## GaInO4Zn in P2/m, No. 10, H_i-O_i associate, row-type Ga/Zn arrangement, net charge -1, symmetry strictly C1 but almost Cs
HSE06 at r2SCAN's lattice results
remark: the defect has a further local mode, which wasn't calculated
H...O separation between the hydrogen of the defect and the closest acceptor it points towards: 1.995 angstrom
O–H bond length at the defect: 0.956 angstrom

## (2×1)-reconstructed Si(100) surface with one Si–OH and one Si–H per dimer, all Si–OH on the same side of the row, C atom (bonded to H, 2 C and Mg; one of 10 alike) of intact adsorbed MgCp2, θ = 0.85 nm⁻²
r2SCAN+rVV10 results
r(C-H): 1.08 angstrom
C-C bond distance: 1.42 angstrom
r(C-Mg): 2.34 angstrom
height h above the top non-H atom of the adsorbate-free slab: 2.6 angstrom

## hydroxylated α-Al2O3(0001), with 15.3 bridging OH per nm², reaction O-H* + O-SiH3* → (O)2SiH2* + H2 (later ligand exchange; following O-H* + SiH3(NiPr2) → O-SiH3* + HNiPr2; the grafted Si is bonded to one O of the surface), 1.37 nm² cell
rev-vdW-DF2//r2SCAN+rVV10 results
remark: not checked against measurements
reaction energy with products at infinite separation: -0.30 eV
energy of reaction to the adsorbed products (desorption not included): -0.37 eV
product desorption energy: 0.08 eV

## hydroxylated (101) surface of α-cristobalite SiO2, 4.9 OH nm⁻², all single silanols, reaction O-SiMe3* + ZrCp(NMe2)3 → O-Zr(C5H5)(NMe2)2* + SiMe3(NMe2) (inhibitor's displacement; following O-H* + SiMe3(NMe2) → O-SiMe3* + HNMe2; the grafted Si is bonded to one O of the surface), surface cell area 1.63 nm²
rev-vdW-DF2//r2SCAN+rVV10 results
remark: not checked against measurements; a lower path may exist
activation energy from the adsorbed state: 2.27 eV
relative energy of the transition state (zero = separated reactants): 1.24 eV
reverse barrier height with respect to the products in their adsorbed state: 0.79 eV

## an intermediate of the gas-phase ligand exchange RhCl3 + BH3 → RhHCl2 + BH2Cl, singlet, with both the old and the new bonds
PBE0-D3(BJ)//ωB97X-D3(BJ) results
remark: not checked against measurements; a ground state's spin is unsure
ΔH(298 K) relative to separated reactants: -145.1 kJ/mol

## the gas-phase reaction Al(iBu)3 + NH3 → Al(iBu)2(NH2) + isobutane
r2SCAN-D4//PBE0-D3(BJ) results
remark: not checked against measurements
ΔH_rxn at 298 K: -104.5 kJ/mol

## interstitial C at the asymmetric 64° grain boundary (8 -9 1 12)/(3 2 -5 -18) in hcp Ru, site ranked 21 of 106 from the most stable by a learned potential, 0.8 solute atoms per nm²
DFT-r2SCAN results
d_min(C-Ru): 1.97 angstrom
C solute Bader net charge: -0.83 e
Voronoi cell volume of the C solute: 9.1 Å3

## hydrogenated amorphous silicon carbonitride (a-SiCN:H, 39 at.% H, Si36N22C28H54 cell), reaction Si-H + HBr → Si-Br + H2 of one molecule with one Si-H bond, average of 3 typical bonds
rev-vdW-DF2 on r2SCAN+rVV10 geometries results
remark: the same calculation in r2SCAN+rVV10 missed its lab check on reaction energies; the glass is a bond-switching model
ΔEr (free gas + empty glass → reacted glass + free gaseous byproduct, < 0 if favorable): -0.78 eV

## zinc-blende InAs in F-43m, Sn on As's site
DD-RSH-CAM results
nearest-neighbor Sn-In distance (charge state +1): 2.72 angstrom
Sn off-site displacement, q = +1: 0.01 angstrom
nearest-neighbor Sn-In distance (charge state 0): 2.70 angstrom
Sn off-site displacement, q = 0: 0.01 angstrom
nearest-neighbor Sn-In distance (charge state -1): 2.70 angstrom
Sn off-site displacement, q = -1: 0.03 angstrom

## AlRu in Pm-3m, No. 221, freestanding 1.9 nm thick membrane with (110) surface orientation, made, 9-atomic-layer-thick film
DFT-r2SCAN results
remark: this method missed its lab check on elements' work functions; magnetic here, unlike the bulk, perhaps spuriously
work function: 4.78 eV

## a shorted capacitor of polar (Pca21) Hf0.5Zr0.5O2 (111) between Ru(0001) electrodes, 6 cation planes thick, ordered alloy, hcp Ru strained to fit the film, abrupt single-domain model, polarization counted from cubic fluorite, with 1/2 F added for each outermost cation at its top interface, at the top electrode
RPBE on r2SCAN+rVV10 geometries results
remark: the same calculation in r2SCAN+rVV10 missed its lab check; includes any change in the interface's bonding
ΔΦB for electrons (P away from electrode − P toward electrode): -0.34 eV

## MoO2Cl2(ads) on TiN(111) with NH termination, one NH on every next nitrogen lattice site, associative (non-dissociative) adsorption at 1.08 nm⁻²
r2SCAN+rVV10 results
remark: an idealized termination
adsorbate net charge from Bader analysis: -0.64 e
work function shift upon adsorption: 2.39 eV
adsorbate magnetic moment, Hirshfeld spin analysis, magnitude: 0.68 μ_B

## amorphous In-Zn oxide (In:Zn = 1:3), Zn atom (bonded to 4 O; 3.31 Å from the defect) at interstitial H (charge -1; as H on metal; nearest metals Zn at 1.7 Å, Zn at 1.7 Å, Zn at 2.9 Å, In at 2.9 Å and Zn at 3.1 Å)
LAK on r2SCAN geometries results
remark: such values missed their lab check; a learned potential made the glass; usually not the lowest form at this charge
⁶⁷Zn NQCC (C_Q): 19.3 MHz

## AlCl3 adsorbed on AlN(0001), with NH2 on three in four of the top Al atoms and NH3 on the rest, coverage 1.00 per nm², intact
r2SCAN+rVV10 results
remark: not checked against measurements; the slab has an unscreened polarization field; counts from the monomer, though the vapour can be largely dimers
adsorption energy E_ads (negative = exothermic): -2.52 eV

## the reactant complex of the gas-phase oxidative addition Pt(CH3)2 + H2O → PtH(CH3)2(OH), singlet
ωB97X-D3(BJ) results
S_rel (298 K, 1 bar, separated reactants as zero): -127.9 J/(mol K)
Σq_Hirshfeld (atoms of reactant 1): -0.16 e

## SrTiO3 in the perovskite structure with 1 La and 1 Sc substituting for Sr and Ti, respectively, per 8 f.u., one quasi-random cell, stress-free, space group R3, pseudocubic axes a ≤ b ≤ c
r2SCAN+rVV10 results
remark: not checked against measurements
a-axis lattice constant: 3.919 angstrom
lattice constant b: 3.919 angstrom
lattice parameter c: 3.919 angstrom
cell volume divided by the number of formula units: 60.17 Å3
average inter-octahedral bond angle at the shared anions: 167.7 °
maximum deviation of the cell angles from 90°: 0.1 °